Computed values

* CrCm₂O₆ [C2/c, monoclinic]: r2SCAN net magnetic moment 0.00 μB per formula unit
* YTaFe₂ [P4/mmm, tetragonal]: r2SCAN average volume per atom 18 Å³/atom
* BaAuZn₂ [R3m, rhombohedral]: r2SCAN average Bader volume per Ba atom 31.0 Å^3, average Bader volume per Au atom 29.3 Å^3, average Bader volume per Zn atom 20.4 Å^3
* Sr₂AsH [P2₁/c, monoclinic]: r²SCAN+rVV10 elastic constant C46 -2.4 GPa
* SrNiOS [P4/nmm]: r2SCAN B/G 2.86, vl 4.93 km s⁻¹, speed of sound (transverse waves) 2.41 km s⁻¹, mean sound speed 2.71 km s⁻¹, ΘD 312 K, minimum phonon thermal conductivity 0.81 W m-1 K-1
* La₃RuTe₂ [I4/mmm, tetragonal]: r²SCAN+rVV10 Fermi-level DOS including spin-orbit effects 0.44 per eV per atom
* Ca₃Mn₃N₅ [P1̄, triclinic]: r2SCAN average volume per atom 13 Å³/atom
* Pt₂ZnSi₂ [C2/m, monoclinic]: r2SCAN interband ε2 at 3 eV 15, interband ε2 at 5 eV 9.4